Compound; Space group; System; Functional; Remark; Result
silver indium molybdate; I-4; at 15 gigapascals; PBE; doubtful; hole effective mass m_h* harmonically averaged over directions 6.016 m0
hafnium germanate; P-42_1m; -; PBEsol; without LO-TO splitting; highest phonon wavenumber at q = 0 (without LO–TO splitting) 812 1/cm
MoIrSiGe; Pmm2; -; PBE; -; N(E) within ~0.4 eV of E_F 0.564 states/eV per atom
tin hafnium oxide (SnHfO4); I4_1/a; lattice fixed to that of SnGeO4; GW (G0W0@PBE); -; calculated electronic band gap 5.21 eV
europium palladium silicide (EuPd2Si); Pnma; -; PBE+U; -; "cell length a 7.628 Å; unit cell dimension b 6.952 Å; unit-cell edge length c 5.769 Å"
scandium zinc aluminum oxide (ScZnAlO4); R3m; -; PBEsol; -; "cell length a 3.218 Å; unit-cell edge length c 25.27 Å; density 4.425 g/cm³; average nearest-neighbour interatomic distance 1.926 Å; shortest Zn–X distance (X in the first shell) 1.949 Å; longest Zn bond length in the first coordination shell 1.978 Å"
HfZrCN; R3m; biaxially strained by +1.5% in the (0001) plane; PBEsol; -; volume per atom 12.3 Å^3/atom
AlYO3; P3m1; -; GW (G0W0@PBE); -; calculated direct band gap 4.853 eV